DFT results

Formula; Space group; System; lab value; Method; Remark; Result
Cu2Sb-type MnAlGe(100) slab; P4/nmm; t_film = 5.8 Å; -; PBEsol; -; "mean distance to the closest neighbouring atom 2.487 angstrom; geometric slab thickness excluding atomic radii 4.161 angstrom; shortest nearest-neighbor distance 2.441 angstrom"
MoReS4; C2/m; sheet, 3 layers; -; PBE+D3(BJ); -; "mean distance to the closest neighbouring atom 2.386 angstrom; thickness excluding van der Waals radii 15.38 angstrom; average interlayer spacing 6.039 angstrom"
CuZnO2; P3m1; F dopant on an O site (FO) (site 2 of 6), 1 out of 18; -; SevenNet-l3i5 (machine-learned potential); -; ΔE_sub -1.43 eV
Al3InGa2Te4S4; Pm; -; -; r2SCAN; doubtful: it includes the strain energy of another functional's geometry; mixing energy relative to In2GaTe2S2 and Al2GaTe2S2 in the Pm structure 5.831 meV/atom
zinc-blende HgS(110) slab; -; t_film = 16.6 Å; -; PBEsol; -; EA 5.26 eV
L21 VMn2Si(110) slab; -; t_film = 5.9 Å; -; PBEsol; doubtful; "mean distance to the closest neighbouring atom 2.389 angstrom; geometric slab thickness excluding atomic radii 4.143 angstrom; shortest nearest-neighbor distance 2.366 angstrom"
Sn3N4; P31c; neutral missing N atom (VN) (site 2 of 4), N-rich limit, 28-atom supercell; -; PBEsol; -; defect formation enthalpy ΔHf 1.21 eV
TlIn(11-20) slab; R-3m; t_film = 7.0 Å; bulk TlIn (phase not stated): band gap 0 eV (a metal, no gap); revPBE; -; calculated E_gap 0.00 eV
NbWSe4; P-6m2; In dopant on a W site (InW), 1 out of 4; -; LDA; doubtful: it includes the strain energy of another functional's geometry; ΔE_sub 3.87 eV
monoclinic GaTe; C2/m; 2D form, thickness of 2 layers; GaTe (C2/m): ionisation energy 4.95 eV; PBE+D3; doubtful: the k-mesh, or the interpolation on it, may be too coarse; ionisation energy 4.83 eV
TiMoSi2(100) slab; Pmn2_1; t_film = 4.0 Å; -; PET-OMat-S (machine-learned potential); -; surface energy per unit area 1.87 J m⁻²
WMoGeSi3(110) slab; P4mm; t_film = 9.1 Å; -; PW91; doubtful: it includes the strain energy of another functional's geometry; surface energy per unit area 2.03 J m⁻²
TaMoS4; P-6m2; Bi substituting for Ta, 1 in 4; -; PBE+D3(BJ); doubtful; average DOS within approximately ±0.4 eV of the Fermi level 0.212 states/eV per atom
zinc-blende GaN(110) slab; -; t_film = 11.1 Å; -; MS2; doubtful: it includes the strain energy of another functional's geometry; surface energy per unit area 2.08 J m⁻²
HfVO4(001) slab; P2_1; t_film = 5.0 Å; -; HSE06; -; largest local spin magnetic moment μ_spin 0.832 Bohr magnetons
Ti2Fe4InAs; R-3m; -; -; PBE; -; "unit-cell parameter a 4.183 angstrom; c-axis lattice parameter 20.47 angstrom"
ordered Mg0.25Zn0.75Cl2; P1; -; -; SevenNet-l3i5 (machine-learned potential); -; "Hill-averaged shear modulus GH 3.85 GPa; VRH-averaged elastic modulus E 9.01 GPa; highest phonon frequency at q = 0 for the cell used in the calculation 342.9 1/cm; mixing energy relative to ZnCl2 and MgCl2 in the Pna21 structure 1.400 meV/atom; ν_VRH 0.169; polycrystalline longitudinal elastic wave velocity vl 2.060 km s⁻¹"
ordered Si0.5Ge0.5(010) slab; Cm; slab thickness 5.9 Å, H-passivated; -; PBEsol; -; ionisation energy 4.69 eV
alpha-quartz GeO2; P3121; (0001) surface, 9.5 Å film; bulk GeO2 (hexagonal, quartz type, P3121): band gap 6.6 eV; r2SCAN+SOC; -; calculated minimum direct energy gap 4.059 eV
Ga2AlAs2Sb(010) slab; Imm2; t_film = 8.3 Å; -; HSEsol; -; EA 3.92 eV
IrPtO4; P-42_1m; Cl dopant on an O site (ClO) (next to 1 Ir and 2 Pt), 1 out of 16; -; PBE; -; "unit-cell parameter a 4.639 angstrom; c-axis lattice parameter 6.501 angstrom; avg. dopant–NN distance (3 neighbors) 2.228 angstrom; lattice volume change on a per-atom basis 4.682 %"
AlB3P4; P-43m; -; -; r2SCAN; -; average volume per atom 13.9 Å3/atom
zinc-blende ZnS; F-43m; (110) surface, 7.6 Å film; bulk ZnS (sphalerite, F-43m): band gap 3.6 eV; HSE06; -; calculated minimum direct energy gap 3.723 eV
Li2O; Fm-3m; neutral O self-interstitial (O_i), Li-rich limit, 48-atom supercell; -; PW91; doubtful: it includes the strain energy of another functional's geometry; defect formation enthalpy ΔHf 7.30 eV
Ca2MoWO8; I-4; -; -; PET-OMat-S+D3(BJ) (machine-learned potential); -; bulk modulus 81 GPa
Mn6Ga2CN; P4/mmm; Cu substituting for Mn (next to 2 N), 8.33% Cu; -; r2SCAN; -; "average DOS within approximately ±0.4 eV of the Fermi level 0.532 states/eV per atom; spin polarization near EF -31.24 %; M_tot per cell 31.44 Bohr magnetons; largest local spin magnetic moment μ_spin 3.012 Bohr magnetons"
rhombohedral Bi; R-3m; (11-20) surface, 9.2 Å film; Bi (R-3m): work function 4.22 eV (photoelectric); WC; -; work function 4.12 eV
C15 HfZn2; Fd-3m; Ta substituting for Hf, 25% Ta; -; r2SCAN; -; "unit-cell parameter a 7.219 angstrom; avg. dopant–NN distance (16 neighbors) 3.010 angstrom; lattice volume change on a per-atom basis -2.350 %"
ordered Ga0.5Al0.5N(010) slab; Cm; t_film = 4.7 Å; -; PBEsol; -; ionisation energy 5.53 eV
VO2; -; thin film exposing the (100) face, thickness ≈ 9 Å, S substituted for the outermost O; -; PBE; -; "average DOS within approximately ±0.2 eV of the Fermi level 0.379 states/eV per atom; spin polarization near EF 85.30 %; largest local spin magnetic moment μ_spin 1.108 Bohr magnetons"
Hf3TiC2N2; P4mm; (110) surface, 11.4 Å film; -; r2SCAN; -; surface energy per unit area 1.60 J m⁻²
Ti3NbSi8; Amm2; As substituting for Si (next to 2 Nb, 4 Si and 2 Ti), 12.5% As; -; LDA; -; average DOS within approximately ±0.4 eV of the Fermi level 0.432 states/eV per atom